First-principles data

ordered GeS$_{1.5}$Se$_{0.5}$ in Cm, #8, P$_{\mathrm{S}}$ (site 2 of 3), dopant: P, 5.56%
functional: r²SCAN+D3(BJ)
lattice constant a: 10.74 Å
lattice constant b: 5.930 Å
lattice constant c: 5.930 Å
mean distance from the doped site to its 2 nearest neighbours: 2.326 Å
change in volume per atom: -0.520 %

In3AlAs2Sb2 in R3m, Ge substituting for In (next to 1 As and 3 Sb), 1 in 12
functional: r2SCAN meta-GGA
lattice constant a: 4.400 Å
lattice constant c: 43.19 Å
mean distance from the doped site to its 4 nearest neighbours: 2.639 Å
change in volume per atom: -0.500 %

keatite (SiO$_2$) in P4$_3$2$_1$2, #96, B$_{\mathrm{Si}}$ (site 1 of 2), 1 in every 12 substituted
functional: r2SCAN meta-GGA
lattice constant a: 7.403 Å
lattice constant c: 8.427 Å
mean distance from the doped site to its 4 nearest neighbours: 1.453 Å
change in volume per atom: -7.708 %

BaCO$_3$ in Ama2, #40
functional: DFT (PBEsol)
lattice constant a: 9.266 Å
lattice constant b: 7.076 Å
lattice constant c: 4.868 Å

CsRbHgSn in Amm2
functional: DFT (PBEsol)
lattice constant a: 6.999 Å
lattice constant b: 11.56 Å
lattice constant c: 8.375 Å

RhPt$_3$Zn$_4$ in P4/mmm, #123
functional: r2SCAN meta-GGA
lattice constant a: 4.276 Å
lattice constant c: 6.062 Å

Mg$_3$Y$_3$RhAgZn in P$\bar{6}$, #174
functional: r2SCAN meta-GGA
lattice constant a: 7.764 Å
lattice constant c: 3.848 Å
density: 5.090 g/cm³
mean distance to the nearest neighbour: 2.829 Å
mean distance from Zn to its 6 nearest neighbours: 2.727 Å

RhPtGe$_2$ in Pmn2$_1$, #31, Co$_{\mathrm{Rh}}$, 1 in every 8 substituted
functional: r2SCAN meta-GGA
lattice constant a: 3.624 Å
lattice constant b: 5.532 Å
lattice constant c: 6.227 Å
mean distance from the doped site to its 10 nearest neighbours: 2.669 Å
change in volume per atom: -0.808 %

Zr$_3$C$_2$Si in P6$_3$/mmc, #194
functional: r2SCAN meta-GGA
lattice constant a: 3.343 Å
lattice constant c: 18.86 Å

HfZr2TaSe8 in P2/m, S substituting for Se (site 3 of 4), 1 in 16
functional: r²SCAN+rVV10
lattice constant a: 6.401 Å
lattice constant b: 3.686 Å
lattice constant c: 12.38 Å
mean distance from the doped site to its 3 nearest neighbours: 2.513 Å
change in volume per atom: -0.589 %

hexagonal YGaO$_3$ in P6$_3$cm, #185, Sc$_{\mathrm{Y}}$ (site 1 of 2), 1 in every 6 substituted
functional: r2SCAN meta-GGA
lattice constant a: 5.998 Å
lattice constant c: 11.59 Å
mean distance from the doped site to its 7 nearest neighbours: 2.196 Å
change in volume per atom: -2.070 %

Pd3Ni7 in P-6m2, Ag substituting for Ni (site 2 of 4), 4.76% Ag
functional: DFT (PBEsol)
lattice constant a: 2.594 Å
lattice constant c: 20.73 Å
mean distance from the doped site to its 12 nearest neighbours: 2.583 Å
change in volume per atom: 1.692 %

Ag$_4$In$_5$ in C2/m, #12, Pb$_{\mathrm{In}}$ (10-fold site), 1 in every 15 substituted
functional: DFT (PBEsol)
lattice constant a: 10.59 Å
lattice constant b: 3.316 Å
lattice constant c: 11.79 Å
mean distance from the doped site to its 10 nearest neighbours: 3.235 Å
change in volume per atom: 1.585 %

S in P3221, Cd substituting for S (site 1 of 2), 5.56% Cd
functional: r²SCAN+D3(BJ)
lattice constant a: 7.484 Å
lattice constant c: 4.404 Å
mean distance from the doped site to its 2 nearest neighbours: 2.518 Å
change in volume per atom: -0.957 %

tetragonal LaVO$_4$, K$_{\mathrm{La}}$, 1 in every 6 substituted
functional: DFT (PBEsol)
lattice constant a: 7.465 Å
lattice constant c: 6.541 Å
mean distance from the doped site to its 8 nearest neighbours: 2.620 Å
change in volume per atom: 1.708 %

Chevrel-phase KMo$_6$S$_8$, P$_{\mathrm{S}}$ (3-fold site), 1 in every 16 substituted
functional: r2SCAN meta-GGA
lattice constant a: 9.318 Å
lattice constant c: 11.80 Å
mean distance from the doped site to its 3 nearest neighbours: 2.414 Å
change in volume per atom: 0.340 %